DFT results

With r2SCAN+rVV10, we obtain for a ferroelectric o-phase (Pca21) Hf0.5Zr0.5O2 (001) layer between two grounded B-terminated TiB2 (0001) contacts (8 cation planes thick, ordered alloy, AlB2-type TiB2 strained to fit the film, abrupt single-domain model, polarization counted from cubic fluorite, at the interface that the polarization points away from) (remark: not checked against measurements) a 2D density of O(film)···B(electrode) close contacts of 12.6 per nm², a shortest distance from a film oxygen atom to an electrode boron atom of 1.47 Å, an avg. contact length, film O to electrode B of 1.51 Å, a 2D density of Zr(film)···B(electrode) close contacts of 7.6 per nm², a shortest distance from a film zirconium atom to an electrode boron atom of 2.62 Å and an avg. contact length, film Zr to electrode B of 2.79 Å.